Simulation summary

| crystal | space group | system | method | remark | result |
|---|---|---|---|---|---|
| Ir$_{4}$Co$_{8}$NiPt | C2 | - | DFT-PBEsol | doubtful: it relaxed to a cell whose proportions differ from the given one's by over 8% | net magnetic moment 0.7 μB/atom |
| Ag$_{2}$Cu$_{3}$Al$_{8}$ | Cmmm | - | MACE-MPA-0 (machine-learned potential) | - | lowest optical phonon at the zone centre (negative if imaginary) 36.96 cm⁻¹ |
| Ca$_{2}$ZnO$_{3}$ (110) surface | Cmc2$_{1}$ | 11.2-Å-thick slab | DFT (r2SCAN) | doubtful: the cells may differ in a second way, such as a distortion that only some of them made, so their differences needn't come from the stated change | surface energy 1.4 J/m2 |
| Al$_{2}$C (10$\bar{1}$0) surface | P6$_{3}$/mmc | 13.5-Å-thick slab | vdW-DF-C09 | - | density of states within about 0.2 eV of the Fermi level 0.072 states/eV per atom |
| ScTe$_{2}$ | C2/m | - | DFT (r2SCAN) | - | volume 28 Å³/atom |
| NaCl-type AmAs | - | - | DFT-PBEsol | - | volume 25 Å³/atom |
| RhPt$_{2}$Bi$_{4}$ | C2/m | point defect $\mathrm{V_{Bi}}^{×}$ (5-fold site), cell size N$_{atoms}$ = 28 | hybrid DFT (HSE06) | - | density of states within about 0.4 eV of the Fermi level 0.408 states/eV per atom |
| Sc2Hf2CoIrCu2 | P-4m2 | - | DFT-PBEsol | - | density of states within about 0.4 eV of the Fermi level 0.735 states/eV per atom; energy of mixing from ScHfIrCu and ScHfCoCu in the F-43m structure 1.582 meV/atom |
| ordered InGaS$_{2.5}$Se$_{0.5}$ (100) surface | C2 | 13.9-Å-thick slab | DFT-PBEsol | doubtful: the cells may differ in a second way, such as a distortion that only some of them made, so their differences needn't come from the stated change | surface energy 0.3 J/m2 |
| Fe$_{5}$Pt$_{2}$PdNi$_{2}$ | P4/mmm | point defect $\mathrm{Co_{Pt}}$, x_Co = 25% | DFT (r2SCAN) | - | lattice constant a 2.659 Å; lattice constant c 17.85 Å; mean distance from the doped site to its 12 nearest neighbours 2.614 Å; change in volume per atom -1.896 % |
| cupric oxide | P4$_{2}$/mmc | - | optB88-vdW | doubtful: the cells may be in different spin or electronic states, so their differences needn't come from the stated change | density of states within about 0.4 eV of the Fermi level 0.564 states/eV per atom |
| ScZnRhO$_{4}$ | Imma | point defect $\mathrm{Pb_{Rh}}$, sublattice concentration 1/4 | DFT-PBEsol | - | computed widest gap near the Fermi level 0.232 eV; computed gap between filled and empty levels 0.000 eV |